Calculations on MgPtIn intermetallic (F-43m, #216) with PET-OMat-S (machine-learned potential) (remark: without LO-TO splitting) yield a highest zone-center phonon of 215 cm-1. Calculations on Ga3Bi (P63/mmc) with r2SCAN meta-GGA (remark: doubtful: it relaxed to a cell whose proportions differ from the given one's by over 8%; without LO-TO splitting) yield a highest zone-center phonon of 166 cm-1. With PET-OMat-S (machine-learned potential), we obtain for IrNiO4 (P2/c) (remark: without LO-TO splitting) a highest zone-center phonon of 734 cm-1. With DFT (PBEsol), we obtain for Hf3Mn2Pd intermetallic (P4/mmm, #123) (remark: without LO-TO splitting) a highest zone-center phonon of 246 cm-1. Calculations on Al4GaP2As3 (R3m, #160) with PET-OMAD-S (machine-learned potential) (remark: without LO-TO splitting) yield a highest zone-center phonon of 437 cm-1. Calculations on potassium lithium zinc telluride (KLiZnTe2) (C2/m, #12) with SevenNet-0 (machine-learned potential) (remark: without LO-TO splitting) yield a highest zone-center phonon of 273 cm-1. With PET-MAD-S 1.6 (machine-learned potential), we obtain for cesium gold hydride (CsAuH3) (I4/mmm, #139) (remark: without LO-TO splitting) a highest zone-center phonon of 2058 cm-1. Calculations on RuCoNiAl (I-4m2) with MACE-MPA-0 (machine-learned potential) (remark: without LO-TO splitting) yield a highest zone-center phonon of 284 cm-1. Calculations on magnesium gold gallium selenide (Mg2AuGaSe4) (I-42m, #121) with DFT (PBEsol) (remark: without LO-TO splitting) yield a highest zone-center phonon of 282 cm-1. With DFT (PBEsol), we obtain for vanadium niobium tantalum carbide (V2NbTa2C5) (I4/mmm, #139) (remark: without LO-TO splitting) a highest zone-center phonon of 738 cm-1. With DFT (PBEsol), we obtain for YPd4Sb2 (P42/mnm) (remark: without LO-TO splitting) a highest zone-center phonon of 222 cm-1. With DFT (PBEsol), we obtain for magnesium beryllium selenide (MgBeSe2) (I-42d, #122) (remark: without LO-TO splitting) a highest zone-center phonon of 508 cm-1. With PET-OMAD-S (machine-learned potential), we obtain for titanium indium bismuth nitride (Ti4InBiN2) (P-6m2, #187) (remark: without LO-TO splitting) a highest zone-center phonon of 556 cm-1. With rVV10, we obtain for TiMn2S6 (C2/m) (remark: without LO-TO splitting) a highest zone-center phonon of 347 cm-1. With MACE-MPA-0 (machine-learned potential), we obtain for SrMg2Y intermetallic (P4/mmm, #123) (remark: without LO-TO splitting) a highest zone-center phonon of 184 cm-1. With PET-OMAD-S+D3(BJ) (machine-learned potential), we obtain for In4Se3S (P2/m, #10) (remark: without LO-TO splitting) a highest zone-center phonon of 282 cm-1. Calculations on MoRbTeO6 (P312, #149) with PET-MAD-S 1.6 (machine-learned potential) (remark: without LO-TO splitting) yield a highest zone-center phonon of 688 cm-1. Calculations on yttrium zinc selenide (Y6ZnSe5) (C2/m, #12) with PET-MAD-S 1.6 (machine-learned potential) (remark: without LO-TO splitting) yield a highest zone-center phonon of 201 cm-1. With PET-OMat-S (machine-learned potential), we obtain for CoAg2Cu intermetallic (R3m, #160) (remark: without LO-TO splitting) a highest zone-center phonon of 238 cm-1. Calculations on Fe2Al (I4/mmm) with PET-OMat-S (machine-learned potential) (remark: without LO-TO splitting) yield a highest zone-center phonon of 330 cm-1. Calculations on SrSnS2F (P4/nmm) with PET-MAD-S 1.6 (machine-learned potential) (remark: without LO-TO splitting) yield a highest zone-center phonon of 394 cm-1. Calculations on yttrium cobalt ruthenium germanide (YCoRuGe2) (I-4m2, #119) with MACE-MPA-0 (machine-learned potential) (remark: without LO-TO splitting) yield a highest zone-center phonon of 274 cm-1. With PET-OMat-S (machine-learned potential), we obtain for RhAu8 intermetallic (I4/mmm, #139) (remark: without LO-TO splitting) a highest zone-center phonon of 142 cm-1. Calculations on RhCaSiN (P4/nmm, #129) with MACE-MPA-0 (machine-learned potential) (remark: without LO-TO splitting) yield a highest zone-center phonon of 857 cm-1.